Calculated properties

Calculations on W3S2Se2Te2 [P3m1] (-1% biaxial strain in the (0001) plane) with r2SCAN+D3(BJ) yield a lattice constant a of 3.289 Å, a lattice constant c of 20.55 Å, a density of 8.876 g/cm³, a mean distance to the nearest neighbour of 2.550 Å, a shortest distance from W to its first shell of neighbours of 2.433 Å and a longest distance from W to its first shell of neighbours of 2.689 Å. Calculations on SrCa2In4O9 [No. 155] with r2SCAN yield a lattice constant a of 5.698 Å, a lattice constant c of 24.14 Å, a density of 5.658 g/cm³ and a mean distance to the nearest neighbour of 2.189 Å.